{"formula": "amorphous Ga2O3", "case": "Ga atom (bonded to 4 O; to 5 O without the defect; 2.19 Å from the defect) at an O vacancy holding one H (charge -1; as H on metal; the missing O was bonded to 4 Ga; nearest metals Ga at 1.9 Å, Ga at 2.1 Å, Ga at 2.2 Å, Ga at 2.3 Å and Ga at 3.2 Å)", "xc": "r2SCAN", "remark": "not checked against measurements; a learned potential made the glass; metals trap two of the electrons, and in HSE06 such forms are almost never as stable as charge +1; without the cell's charged background, about 0.2 eV higher per unit of positive charge; with the core hole its sign may differ", "Ga 1s BE shift (initial state only) vs. mean Ga BE of the defect-free film [eV]": 0.11, "initial-state Ga 1s core-level binding energy shift relative to the same atom in the defect-free structure [eV]": 0.03}
{"formula": "amorphous InGaZnO4", "case": "O atom (bonded to 2 In and 2 Zn; 2.07 Å from the defect) at interstitial H (charge -1; as a hydroxyl; nearest metals Ga at 2.4 Å, Ga at 2.6 Å, Zn at 2.9 Å, In at 2.9 Å and Zn at 3.0 Å)", "xc": "r2SCAN", "remark": "not checked against measurements; a learned potential made the glass; it may ionize in a larger cell; metals trap two of the electrons, and in HSE06 such forms are almost never as stable as charge +1; includes a lasting rearrangement of the glass; without the cell's charged background, about 0.2 eV higher per unit of positive charge; with the core hole its sign may differ", "O 1s BE shift (initial state only) vs. mean O BE of the defect-free film [eV]": -0.24, "initial-state O 1s core-level binding energy shift relative to the same atom in the defect-free structure [eV]": -0.32}
{"formula": "surface reaction BHCl2_ads → BCl2_ads + H_ads on single-crystal Rh(111)", "xc": "rev-vdW-DF2", "remark": "this method missed its lab check", "forward activation barrier from the adsorbed reactant [eV]": 0.05, "ETS − E(gas-phase reactant) [eV]": -1.71}
{"formula": "reactant complex for the gas-phase reaction of Si(OCH3)3(CH2CH2CH3) with Si(OH)2(OSiH3)2 to give Si(OCH3)2(CH2CH2CH3)(OSi(OH)(OSiH3)2) and CH3OH", "case": "singlet; second reactant: a molecular model of a geminal silanol; surface modeled: silica", "xc": "ωB97M-V//ωB97X-D3(BJ)", "remark": "not checked against measurements", "enthalpy change from the free reactants at 298 K [kJ mol⁻¹]": -52.0}
{"formula": "gaseous GaH3(NMe3)⁺", "case": "doublet, cation of: trihydrido(trimethylamine)gallium", "xc": "ωB97X-D3(BJ)", "largest ∠H–Ga–N [°]": 114}
{"formula": "dissociative ionization of gaseous Cu(NH2)2 by electron impact to give Cu(NH2) + NH2⁺ + 2 e⁻", "xc": "ωB97M-V//ωB97X-D3(BJ)", "remark": "not checked against measurements; the double hybrid and the other functionals disagree", "0 K thermochemical threshold energy [eV]": 13.76}
{"formula": "clean W(110) surface", "case": "reaction HfCp(NMe2)3 → C11H22HfN3* + H* (by C-H scission; HfCp(NMe2)3 = (cyclopentadienyl)tris(dimethylamido)hafnium) at a full inhibitor layer of pyridine (bound by pyridine → C5H4N* + ½ H2; 4.7 per nm²), less one molecule per cell,, 1.48 nm² cell", "xc": "optB88-vdW//r2SCAN+rVV10", "remark": "not checked against measurements; a product has no bond to the surface, and might desorb; the inhibitors move aside, over an unknown barrier", "energy change of reaction from isolated reactants to adsorbed products [eV]": -0.48}
{"formula": "fluorinated (111) surface of cubic bixbyite In2O3, 3.4 F atoms/nm²", "case": "ligand transfer F* + SOCl2 → Cl* + SOFCl, which hands Cl to a top In atom (originally bonded to 3 O and 3 F), 1.78 nm² cell", "xc": "HSE06-D3(BJ)//r2SCAN+rVV10", "remark": "r2SCAN+rVV10 missed its lab check on barriers; a higher saddle may lie on the way; the barrier may be largely the molecule's release from another site", "forward activation barrier starting from the adsorbed reactant [eV]": 1.34, "saddle-point energy relative to the separated reactants [eV]": 0.39, "barrier for the reverse step, starting from the adsorbed products [eV]": 0.22}
{"formula": "In/Ta co-substituted Pca2₁ HfO2 (In on 12.5% of cation sites, Ta on 12.5% of cation sites)", "case": "stress-free, one quasi-random Hf24In4Ta4O64 cell", "xc": "r2SCAN+rVV10", "density [g/cm3]": 10.185, "effective polar vibrational mode frequency [1/cm]": 304}
{"formula": "gas-phase reaction Ta(NtBu)(NMe2)3 + NH3 → Ta(NtBu)(NH2)(NMe2)2 + HNMe2", "xc": "transition-state theory on ωB97M-V//PBE0-D3(BJ)", "remark": "not checked against measurements; the barrier from the reactants' complex may be much higher", "log10 of the pseudo-first-order rate coefficient (s⁻¹) at 200 °C under 100 Pa of the co-reactant": -1.5, "log10 of the pseudo-first-order rate coefficient (s⁻¹) at 300 °C under 100 Pa of the co-reactant": -0.8, "log10 of the pseudo-first-order rate coefficient (s⁻¹) at 400 °C under 100 Pa of the co-reactant": -0.3}
{"formula": "the gas-phase dissociation GeH(OMe) → GeH + OCH3", "xc": "CCSD(T)//ωB97X-D3(BJ)", "remark": "not checked against measurements", "bond dissociation energy (BDE) at 0 K [eV]": 3.83}
{"formula": "clean NiAl(110) surface after uptake of 17.3 Br atoms/nm²", "case": "removal of one surface atom as NiBr2(g), 0.92 nm² cell", "xc": "rev-vdW-DF2//r2SCAN+rVV10", "remark": "not checked against measurements; a rebuilt layer, which a real surface needn't reach; an upper bound", "E_removal (easiest site found, any ligands from the surface) [eV]": 2.77}
{"formula": "wurtzite AlN co-doped with Ca (16.7% of cation sites) and Si (16.7% of cation sites)", "case": "(0001) film at +1% biaxial strain, one quasi-random Al32Ca8Si8N48 cell", "xc": "LDA", "remark": "the same calculation in r2SCAN+rVV10 missed its lab check", "ion-clamped dielectric constant perpendicular to c": 4.84, "ε∞,∥": 4.95}
{"formula": "amorphous In-Ga-Zn oxide (In:Ga:Zn = 1:2:1)", "case": "Ga atom (bonded to 5 O at 1.83 to 2.14 Å), defect-free, quenched sample 4", "xc": "LAK on r2SCAN geometries", "remark": "such values missed their lab check; a learned potential made the glass", "⁷¹Ga C_Q [MHz]": -25.2}
{"formula": "oxygen vacancy in amorphous indium–gallium–zinc oxide (In:Ga:Zn atomic ratio 1:1:2)", "case": "mean over 3 sites with 1 In + 2 Zn around the O site, Fermi level at the conduction band minimum, against ½O2", "xc": "HSE06", "remark": "a learned potential made the glass; not checked against measurements; some of its traps are shallow in r2SCAN, and may ionise in a larger cell", "ΔEf (charge 0) [eV]": 3.14}
{"formula": "Cl substituting for Ni at the metastable form of the coincidence interface of NiAl(110) with N-terminated wurtzite AlN(000-1)", "case": "substituting for Ni 1.1 Å from the interface plane, one solute atom per 0.93 nm², matched at 8:11 surface cells, rotated by 12.4°, AlN strained by 3.7% and -2.7%", "xc": "r2SCAN", "remark": "not checked against measurements; an idealized interface, with no sites tried inside the AlN; the clean interface may be only metastable", "E_seg relative to a substitutional site in bulk NiAl (negative if bound) [eV]": -3.02}
{"formula": "the reaction cyclo[C(CHC)CHCHCHCH]* + O* → cyclo[C(CHC)CCHCHCH]* + OH* on Ir(111)", "xc": "harmonic transition-state theory on r2SCAN+rVV10//rev-vdW-DF2", "remark": "the same calculation in rev-vdW-DF2 missed its lab check on barriers; the barrier may be too low, as DFT didn't follow the whole path", "base-10 logarithm of the per-site forward rate constant in s⁻¹ at 200 °C and unit coverages": -2.3, "base-10 logarithm of the per-site forward rate constant in s⁻¹ at 300 °C and unit coverages": 0.4, "base-10 logarithm of the per-site forward rate constant in s⁻¹ at 400 °C and unit coverages": 2.3, "log10 of the backward rate constant in site⁻¹ s⁻¹ at 300 °C and unit coverages": 6.8}
{"formula": "a-GaZnO (Ga:Zn = 5:1)", "case": "Ga atom (neighbours O at 1.90, 1.90, 1.97 and 2.09 Å; H at 1.56 Å; nearest metal Ga at 2.92 Å; 1.56 Å from the defect) at interstitial H (charge -1; as H on metal; nearest metals Ga at 1.6 Å, Ga at 2.5 Å, Ga at 2.8 Å, Ga at 3.0 Å and Ga at 3.3 Å)", "xc": "r2SCAN", "remark": "such values missed their lab check; a learned potential made the glass; usually not the lowest form at this charge", "⁷¹Ga C_Q [MHz]": -27.3, "quadrupole asymmetry parameter η": 0.66}
{"formula": "decomposition of adsorbed SiI3N(C(CH3)(NCH3))(CH3) to adsorbed SiI2N(C(CH3)(NCH3))(CH3) and adsorbed I over the Co/Si-terminated (100) surface of CoSi", "xc": "optB88-vdW//rev-vdW-DF2", "remark": "not checked against measurements; a lower, chelated state may have been missed", "reaction energy at infinite separation of the adsorbed species [eV]": -1.69}
{"formula": "InP(110) (clean surface)", "case": "C atom (in C2H6N; bonded to 3 H and N; one of 2 alike) of the adsorbed product of the step SiMe3(NMe2) → SiMe3* + NMe2*, coverage 0.68 per nm²", "xc": "HSE06 ΔSCF on r2SCAN+rVV10 geometries", "remark": "its lab check passed, but had no case like this; the product may have lower forms", "C 1s binding energy (referenced to the vacuum level of the adsorbate-free surface, calibrated to one measured line) [eV]": 289.54}
{"formula": "ferroelectric orthorhombic zirconium(IV) oxide", "case": "Cd_{Zr}", "xc": "r2SCAN with HSE06 band edges", "remark": "a charge may not be stable; such peaks were too low in GaN", "photoluminescence peak energy for radiative recombination of a conduction-band electron with the defect in charge state -1 [eV]": 3.82}
{"formula": "polar orthorhombic (Pca21) ZrO2 with Sr on 3.12% of the cation sites and compensating vacancies on 1.56% of the O sites", "case": "(111) film at -2% biaxial strain, one quasi-random Zr31SrO63 cell, lowest unconstrained path found for polarization reversal in 32 formula units", "xc": "r2SCAN+rVV10", "remark": "not checked against measurements", "barrier height for polarization switching [meV per formula unit]": 25.9}
{"formula": "ruthenium monoaluminide", "sg": "Pm-3m", "case": "free-standing 1.05 nm thick (110) film, 5 atomic layers, with 7.9 N atoms/nm² adsorbed in an ordered layer on the top face, 300 K, current along [1-10]", "xc": "RPBE on rescaled r2SCAN geometries", "remark": "not checked against measurements; functionals differ widely on its moments", "ballistic conductance per unit width [G₀/nm]": 7.39, "ballistic conductance normalised to cross-sectional area [×10¹⁵ S/m²]": 0.536, "per-area ballistic conductance ratio (G/A)/(G/A)_bulk": 0.404, "σ/σ_bulk in the constant relaxation time approximation with τ = τ_bulk": 0.196, "ballistic conductance relative to the clean film along the same crystal direction": 0.591}
{"formula": "bare beta-Si3N4 (0001)", "case": "band of the rock of CH3 bonded to C (mixed with the rock of CH3 bonded to N; rock of CH2 bonded to C and N; the 2nd highest in wavenumber of 4 such; 3 modes per cell) at the reacting site after the step Hf(NEtMe)4 → Hf(NEtMe)3* + NEtMe*, 1.5 nm² cell", "xc": "PBEsol", "remark": "not checked against measurements; the product may have lower forms; rough, from few k-points", "IR intensity per cell summed over both in-plane directions [km/mol]": 51}
{"formula": "zinc-blende GaAs", "sg": "F-43m", "case": "vacancy of As, charge 0, spin 1/2, about Cs symmetry, nucleus: As with 4 Ga at 2.45 to 2.46 Å, 6.28 Å from the atom with the most spin, mean of 2 alike", "xc": "r2SCAN on HSE06 geometries", "remark": "this charge is never the stable one; rough, as it's sensitive to the k-mesh", "⁷⁵As nuclear quadrupole coupling constant [MHz]": 7.57}
{"formula": "amorphous In-Ga-Zn oxide (In:Ga:Zn = 2:3:1)", "case": "O atom (bonded to 1 In, 1 Ga and 2 Zn; 2.56 Å from the defect) at an O vacancy (charge 0; the missing O was bonded to 1 In and 2 Ga; nearest metals Ga at 1.4 Å, Ga at 1.7 Å, In at 2.3 Å, Ga at 3.5 Å and Zn at 3.6 Å)", "xc": "r2SCAN", "remark": "not checked against measurements; a learned potential made the glass; with the core hole its sign may differ", "O 1s BE shift (initial state only) vs. mean O BE of the defect-free film [eV]": 0.41, "initial-state O 1s core-level binding energy shift relative to the same atom in the defect-free structure [eV]": 0.27}
{"formula": "zincblende gallium monophosphide", "sg": "F-43m", "case": "Au_{Ga}, net spin 2 μB at charge 0 and 1 μB at charge -1", "xc": "DD-r2SCAN", "remark": "the spin is unsure", "(0/−1) thermodynamic transition level above the valence band edge [eV]": 0.63, "(0/−1) thermodynamic transition level below the conduction band edge [eV]": 1.72}
{"formula": "clean Mo(110) surface", "case": "H2 adsorbed on a full inhibitor layer of acetic acid (bound by AcOH → C2H3O* + O* + ½ H2; 3.9 per nm²), 1.54 nm² cell", "xc": "r2SCAN+rVV10", "dipole moment change per cell upon adsorption (positive end outward = positive) [e Å]": 0.00, "adsorption-induced work function change [eV]": 0.00, "ΔZPE for adsorption [eV]": 0.05, "molar entropy of adsorption (harmonic) at 250 °C and 1 bar [J/(mol K)]": -66}
{"formula": "m-hafnium(IV) oxide", "case": "As_{Hf}, charge 0, spin 1/2, about C1 symmetry, nucleus: O with 3 Hf at 2.13 to 2.23 Å and 1 As at 2.28 Å, 2.28 Å from the atom with the most spin", "xc": "HSE06", "remark": "this charge is never the stable one", "PAW-sphere p spin population of the atom [electrons]": 0.105}
{"formula": "Cu(111) with an adatom", "case": "added Cu atom (originally bonded to 3 Cu) carrying 1 I, 1.37 nm² cell", "xc": "r2SCAN+rVV10", "net Bader charge on the Cu atom [e]": 0.16, "outward relaxation of the Cu atom [angstrom]": -0.01, "shortest Cu-surface bond distance, d_min [angstrom]": 2.34, "Nb(Cu–surface), remaining": 3}
{"formula": "loss of one B atom from adsorbed BBB to the Al/Co-terminated CoAl(110) surface, leaving B2* and B*", "xc": "rev-vdW-DF2", "remark": "the saddle has no imaginary mode on a rigid slab", "TS bond distance of the cleaving B–B bond [angstrom]": 2.88, "net charge on the adsorbate at the saddle point (Bader partitioning) [e]": -1.77, "change in forward activation energy on including zero-point energy [eV]": -0.03}
{"formula": "cyclo-C(CH)CCCCHCH adsorption structure on Ru(10-15)", "xc": "RPBE//rev-vdW-DF2", "remark": "the same calculation in rev-vdW-DF2 missed its lab check", "formation energy ΔEf with respect to gaseous CH4 and H2 [eV]": 9.78}